DFT results

Crystal & Symmetry & System & Functional & Remark & Result \\
\hline
SrReN3 & C2/c, #15 & - & DFT-HSE06 & - & calculated band gap 3.01 eV \\
RuZn8Si7Sb16 & I-4, #82 & - & HSEsol & - & formation energy 0.02 eV per atom \\
CdSb2 & I4122 & - & r2SCAN+rVV10 & - & density 6.26 g/cm³; energy above competing phases 20 meV/atom; cohesive energy 2.32 eV/atom \\
Sc5ZrN6 & C2/m, #12 & - & DFT-r2SCAN & - & bulk modulus 222 GPa \\
NbPdSi & Pnma, #62 & (001) surface & DFT-r2SCAN & - & surface energy 2.37 J/m² \\
ordered K1.5Na0.5FeO4 & P-3m1, #164 & - & r2SCAN+U & - & formation energy -1.39 eV per atom \\
Ti3W2O12 & Pbcn, #60 & Cu interstitial defect & r2SCAN, against HSE06's band edges & - & defect's deepest level, from the nearer band edge 1.61 eV \\
Ni7Si & Fm-3m, #225 & - & DFT-PBEsol & - & bulk modulus 236 GPa \\
Zr3S & P4_2/n, #86 & - & DFT-r2SCAN & - & magnetic moment 0.00 μB per atom \\
Gd2S3-type Y2O3 & Pnma & Na on Y's site & the study of a defect (r2SCAN, against HSE06's band edges, with one trapped carrier's self-interaction removed) & - & defect's formation energy in mid-gap, under the growth that favours it 0.19 eV \\
Rb2Hg3Br8 & Cm, #8 & - & r2SCAN+rVV10 & - & shear modulus 4 GPa; Young's modulus 12 GPa \\
GdMg2Co & Cmcm, #63 & - & DFT-r2SCAN & - & volume 21.4 Å³ per atom \\
MnVO4 & C2/c, #15 & - & r2SCAN+U & - & magnetic moment 0.00 μB per atom \\
Y2CuS & Cmcm, #63 & - & DFT-r2SCAN & - & density 5.27 g/cm³; energy above competing phases -15 meV/atom; cohesive energy 5.05 eV/atom; states at Fermi level 0.48 per eV per atom \\
Y7Cu16NiO32 & P1, #1 & - & r2SCAN+U & the magnetic order is undecided & magnetic moment 0.00 μB per atom \\
Ba2GeTe2Se2 & P21/m & - & DFT-HSE06 & - & calculated band gap 1.54 eV \\